Task: estimate the hybrid DFT (HSE06) result for Ti at the Al position neighboring interstitial H in wurtzite AlN (charge +1, spin 1/2, about Cs symmetry, nucleus: Al with 4 N at 1.88 to 1.90 Å, 3.21 Å from the atom with the most spin) (remark: this charge is never the stable one; the isotropic part lacks core polarization).
Answer: ²⁷Al Fermi contact coupling A_iso 16.0 MHz and b(²⁷Al) = (A∥ − A_iso)/2 1.28 MHz

Q: What does PBEsol on HSE06 geometries give for Ga on Al's site next to Hf on Al's site in alpha-Al2O3 [R-3c] (charge 0, spin 1/2, about C3 symmetry, nucleus: Al with 6 O at 1.80 to 2.00 Å, 2.91 Å from the atom with the most spin, mean of 3 alike) (remark: this charge is never the stable one; the isotropic part lacks core polarization)?
A: The ²⁷Al Fermi contact coupling A_iso is -3.32 MHz and the b(²⁷Al) = (A∥ − A_iso)/2 is 0.50 MHz.